Simulation summary

When TiNiSi3 (Cmmm, orthorhombic) is calculated with GGA-PBEsol (remark: without LO-TO splitting), the maximum zone-center phonon frequency (no LO-TO splitting) is 543 cm⁻¹. When CePtNi3Pd (Imma, orthorhombic) is calculated with SevenNet-0 (machine-learned potential) (remark: without LO-TO splitting), the maximum zone-center phonon frequency (no LO-TO splitting) is 300 cm⁻¹.